First-principles data

- gaseous GeBr4, name: germanium tetrabromide: CCSD(T)//ωB97X-D3(BJ) vertical ionization potential 10.87 eV
- breaking of the Si-N bond by F⁻(aq) in silicon nitride modeled as the cluster SiF3-NH2, associative attack at 1 molar etchant, with 3 more water molecules included explicitly: DLPNO-CCSD(T)/CBS//B3LYP-D4 plus ωB97M-V/SMD solvation (remark: this method missed its lab check; rough, as its top isn't a saddle; ωB97M-V's Si-N barriers are far below those from measured etch rates) Gibbs free energy of activation ΔG‡ at 25 °C for the greatest climb from the reactants or any previously reached minimum 44.7 kJ mol⁻¹, log10 of the per-bond transition state theory rate in s⁻¹ at 25 °C in 1 M etchant 5.0
- m-HfO2, interstitial Au atom, total magnetic moment 0 μB for q = +3 and 1 μB for q = +2: DD-r2SCAN + one-dimensional multiphonon theory with HSE06 coupling (remark: one charge is never the lowest (negative U); the host also self-traps holes; the repulsion is overstated; such values missed their lab check badly, and real capture can be far faster) direct nonradiative multiphonon hole capture cross section at T = 300 K, initial charge state +2 1.4e-23 cm²
- orthorhombic PdSi (space group Pnma), interstitial N atom: PBEsol + defect scattering theory (remark: not checked against measurements) average residual resistivity per at.% over crystal directions, dilute limit 28.2 μΩ cm per at.%